Si(001)-(2×1)-H surface, reaction SiHCl3(g) + H* → SiHCl2* + HCl(g) (exchange with a surface group; the two bonds swap partners) at a surface Si atom, 2.36 nm² cell by transition-state theory on r2SCAN+rVV10 (remark: not checked against measurements) => log10 k (s⁻¹) for barrier crossing from the adsorbed state, 800 °C 3.9